| compound | symmetry | case | functional | remark | result |
|---|---|---|---|---|---|
| Ag2GeS3 (100) | Imm2 | t_film = 3.8 Å | r2SCAN | - | IP 5.7 eV |
| GaBN2 | P3m1 | (11-20) surface, 5.7 Å film | HSE06 | - | calculated minimum direct band gap 3.164 eV |
| r-TiAl2 | - | neutral V_{Al} defect (next to 6 Al and 6 Ti), supercell size: 24 atoms, chemical potential limit: Ti-rich | r2SCAN | - | E_f 1.8 eV |
| PtPbAsO6 | P312 | - | LDA | - | density of states within about 0.4 eV of the Fermi energy 0.394 states/eV per atom |
| orthorhombic RuB2 | - | In_{Ru} defect, site fraction 1/8 | r2SCAN | - | substitution energy E_sub 5.2 eV |
| Pt5Se9Te | P1 | neutral V_{Se} defect (site 2 of 9), 30-atom supercell | LDA | - | density of states within about 0.4 eV of the Fermi energy 0.314 states/eV per atom |
| TiSn3S4Se4 | C2 | neutral Cu interstitial, 24-atom cell, from the pure elements | HSE06 | doubtful: it includes the strain energy of another functional's geometry | E_f -0.6 eV |
| Sc3Ti2TaN6 | C2/m | - | r2SCAN | - | density of states within about 0.4 eV of the Fermi energy 0.326 states/eV per atom |
| Fe8CoPt5Ni2 | P1 | pair in the close arrangement | r2SCAN | - | density of states within about 0.4 eV of the Fermi energy 0.646 states/eV per atom; spin polarization near EF -58.23 %; net spin magnetization integrated over the cell 59.03 μ_B; maximum local spin moment 3.257 μ_B; pair interaction energy (negative = attractive) -0.114 eV |
| Ta2WCu | P4/mmm | (110) surface, 9.2 Å film | r2SCAN | - | specific surface energy 2.6 J/m^2 |
| NbSeTe | R3m | - | rVV10 | - | ΔEf -0.6 eV per atom |
| TiCu2Ga (110) | Fm-3m | t_film = 8.4 Å | LDA | - | density of states within about 0.2 eV of the Fermi energy 0.607 states/eV per atom |
| InSbS4 | P2/m | - | HSE06 | - | calculated band gap 1.1 eV |
| Pt2NiCuAl2 | R3m | neutral Al vacancy (site 1 of 2), 24-atom cell, from the pure elements | r2SCAN | - | E_f 2.9 eV |
| Sc2PtNiZn4 | Amm2 | - | HSE06 | - | density of states within about 0.4 eV of the Fermi energy 0.390 states/eV per atom |
| SrMg2SnSi | I4mm | Ge substituting for Sn, 1 in 5 | r2SCAN | - | cell length a 4.608 Å; c-axis lattice parameter 11.69 Å; mean distance between the dopant and its 5 nearest neighbours 2.732 Å; lattice volume change on a per-atom basis -1.854 % |